compound	system	method	remark	result
an O vacancy near the interface of orthorhombic Hf0.5Zr0.5O2(100) on amorphous Al2O3	0.0 Å into the amorphous Al2O3 from interface 1, at a site bonded to 2 Al + 1 Hf + 1 Zr	HSE06	one site in one model	total spin magnetisation in charge state -2 0.00 μ_B; closest Al–Al distance across the vacancy at charge -2 2.89 Å
neutral P atom interacting with a neutral Nb atom in vacuum	lowest electronic state found, spin-unrestricted	scalar-relativistic ωB97M-V	unlike r2SCAN's	net number of unpaired electrons at 1.3 Å 2; net number of unpaired electrons at 1.4 Å 2